First-principles data

LiCo<sub>3</sub>C (lithium cobalt carbide) (space group Pm-3m), double counting: fixed, bands: pbesol, kelvin: 600 by PBEsol+DMFT at 600 K with a fixed double counting, paramagnetic → E<sub>g</sub> (DMFT, paramagnetic) 0.0 eV, m*/m<sub>DFT</sub> from DMFT 2.35, Sommerfeld constant per formula unit calculated within DMFT 59.8 mJ/(mol K²), largest long-lived local moment along one axis in paramagnetic DMFT 0.56 μB, largest instantaneous local magnetic moment along one axis from DMFT 1.50 μB
LaMg2GaO5 (space group Pmc21) by r2SCAN → formation enthalpy -2.88 eV/atom
Hf<sub>2</sub>FeP (hafnium iron phosphide) (space group P2<sub>1</sub>/m) by r2SCAN → formation enthalpy -0.73 eV/atom
U-Ti compound UTi (space group Pmma), (0 1 4) face by PBEsol → work function φ 3.86 eV
Na<sub>6</sub>BaI<sub>8</sub> (sodium barium iodide) (space group Fm-3m) by r2SCAN → mass density 3.82 g cm⁻³, decomposition energy (negative if stable) 30 meV atom⁻¹, crystal binding energy relative to isolated atoms 2.81 eV/atom
SnTcO<sub>4</sub> (tin technetium oxide) (space group I4<sub>1</sub>md), (3 2 1) face by r2SCAN (remark: may be polar) → surface energy 1.58 J m-2
Li8Fe7CoAs8 (space group P-4m2), (001) surface by r2SCAN → surface energy 0.37 J m-2
Mn2GeWO6 (space group P1) by r²SCAN+U → formation enthalpy -1.96 eV/atom
SnPO3Cl3 (space group P-1) by r2SCAN → rigidity modulus 11 GPa, Young's modulus 27 GPa
Mn2As (space group P4/nmm) by r²SCAN+rVV10 (remark: the magnetic order is undecided) → maximum on-site magnetic moment 3.94 μB, J<sub>s</sub> 0.25 T, magnitude of the spin polarisation of the Fermi-level density of states 69 %, E(lowest non-FM order) − E(FM) -119.9 meV per magnetic atom; vs measured: ordered moment 3.5 μB (Cu2Sb (C38) type, for Mn, 298 K, B site, neutron diffraction)
LaTiSbS<sub>6</sub> (space group P2<sub>1</sub>/m) by r²SCAN+rVV10 → calculated smallest direct band-gap energy E<sub>g</sub>,dir 0.06 eV
La<sub>2</sub>VTe<sub>4</sub> (lanthanum vanadium telluride) (space group Pbam) by r²SCAN+rVV10 → maximum on-site magnetic moment 2.58 μB, J<sub>s</sub> 0.00 T, E(lowest non-FM order) − E(FM) -6 meV per magnetic atom
LiFe(SO4)F (space group C2/c) by r²SCAN+U → volume per atom 11.1 A^3/atom
Ca<sub>3</sub>Nd<sub>3</sub>Cu<sub>3</sub>AlO<sub>12</sub> (space group P4/nmm) by r2SCAN → formation enthalpy -2.70 eV/atom
magnesium cyanamide (space group I-42d) by r2SCAN → ε<sub>elec</sub> from r2SCAN 2.78
LaBiSbO6 (space group P21/c) by r²SCAN+rVV10 → volume per atom 13.9 A^3/atom
NaSrP (space group Pnma), (102) surface by r2SCAN → surface energy 0.67 J m-2
MnScThO<sub>5</sub> (manganese scandium thorium oxide) (space group Pc) by r²SCAN+U → calculated smallest direct band-gap energy E<sub>g</sub>,dir 0.75 eV
Cr2GeO5 (space group C2/c) by r²SCAN+U → mass density 5.41 g cm⁻³, decomposition energy (negative if stable) 48 meV atom⁻¹
Li10Ni7Co3O20 (space group C2/m) by a test of r²SCAN+U's magnetic order (no splitting calculated) (remark: not an altermagnet) → HSE06 mean altermagnetic band splitting 0.000 eV
Y2Cr3Ge (space group C2) by r2SCAN → rigidity modulus 42 GPa, Young's modulus 106 GPa
Ni-Pd-Cu-Au compound Ni<sub>2</sub>Pd<sub>4</sub>CuAu (space group P4/mmm), (1 0 1) face by r2SCAN → surface energy 1.60 J m-2
BaTi<sub>5</sub>GaN<sub>2</sub> (barium titanium gallium nitride) (space group P4/mmm) by r2SCAN → volume per atom 18.4 A^3/atom
Cr3Ni3Pd (space group I4/mmm) by r2SCAN (remark: the magnetic order is undecided) → net magnetic moment μ 0.11 μ_B/atom